[r2SCAN on r2SCAN+rVV10 geometries] pristine (0001) facet of β-phase Si3N4, surface Si atom (bonded to 3 N, and to Cl of the adsorbate; 0.3 Å below the adsorbate-free surface's top heavy atom; Si-N 1.70 to 1.76 Å, Si-adsorbate Cl 2.08 Å) beside intact adsorbed TaCl5, at a coverage of 0.67/nm² (remark: the surface is metastable, as it has a lower form; partly dissociated, with a bond stretched by over 18%): Bader atomic charge q(Si) in the electronic ground state = 3.03 e, Bader charge of Si with the core hole (hole charge included) = 2.83 e
[r2SCAN on r2SCAN+rVV10 geometries] bare CoSi2(111), ending in a Si-Co-Si trilayer, surface Si atom (bonded to 3 Co and Si, and to Co of the adsorbate; 0.1 Å above the adsorbate-free surface's top heavy atom) beside intact adsorbed Co2(CO)8, coverage 0.91 per nm² (remark: at best metastable, as a reacted form is lower): Bader atomic charge q(Si) in the electronic ground state = 0.65 e, Bader charge of Si with the core hole (hole charge included) = -0.25 e
[r2SCAN on r2SCAN+rVV10 geometries] bare InP (110) substrate, Si atom (in Cl3Si; bonded to 3 Cl, and to P of the surface) of reacted SiCl4 (split into Cl3Si (on P) and Cl (on In)), at a coverage of 0.68/nm² (remark: other products may be lower): Bader atomic charge q(Si) in the electronic ground state = 2.63 e, Bader charge of Si with the core hole (hole charge included) = 1.56 e, change in adsorbate Bader electron population from the ground state to the core-hole state (overestimates electron transfer) = 1.10
[r2SCAN on r2SCAN+rVV10 geometries] Ge(100)-(2×1), with one SH and one H on each dimer, and every SH on the same side of the row, Si atom (in SiH3; bonded to 3 H, and to S of the surface) of the adsorbed product of the step S-H* + SiH3(NiPr2) → S-SiH3* + HNiPr2, coverage 0.78 per nm² (remark: the product may have lower forms): Bader atomic charge q(Si) in the electronic ground state = 2.58 e, Bader charge of Si with the core hole (hole charge included) = 1.53 e, change in adsorbate Bader electron population from the ground state to the core-hole state (overestimates electron transfer) = 0.80
[r2SCAN on r2SCAN+rVV10 geometries] Si(100)-(2×1), with one OH and one H on each dimer, and every OH on the same side of the row, Si atom (bonded to 2 H, and to O of the surface) of intact adsorbed SiH2, coverage 0.85 per nm² (remark: the surface is metastable, as it has a lower form; at best metastable, as a reacted form is lower): Bader atomic charge q(Si) in the electronic ground state = 1.49 e, Bader charge of Si with the core hole (hole charge included) = 1.25 e, change in adsorbate Bader electron population from the ground state to the core-hole state (overestimates electron transfer) = 0.40
[r2SCAN on r2SCAN+rVV10 geometries] bare Si0.5Ge0.5(100) in the p(2×2) buckled-dimer reconstruction, surface Si atom (bonded to 2 Si and Ge, and to C of the adsorbate; 0.4 Å below the adsorbate-free surface's top heavy atom) beside reacted Pt(MeCp)Me3 (split into C8H13Pt (on Ge and Si) and CH3 (on Si)), at a coverage of 0.82/nm² (remark: one random arrangement of the alloy; other products may be lower): Bader atomic charge q(Si) in the electronic ground state = 0.83 e, Bader charge of Si with the core hole (hole charge included) = -0.47 e
[r2SCAN on r2SCAN+rVV10 geometries] bare Ta(110) slab, Si atom (in H3NSi3; bonded to H, N and Si, and to 3 Ta of the surface; one of 2 alike) of reacted trisilylamine (split into H3NSi3 (on Ta) and 6 × H (on Ta)), at a coverage of 0.81/nm² (remark: other products may be lower): Bader atomic charge q(Si) in the electronic ground state = 0.76 e, Bader charge of Si with the core hole (hole charge included) = 0.14 e, change in adsorbate Bader electron population from the ground state to the core-hole state (overestimates electron transfer) = 1.06, range of initial-state Si 2p3/2 core-level shifts among like atoms (max − min) = 0.23 eV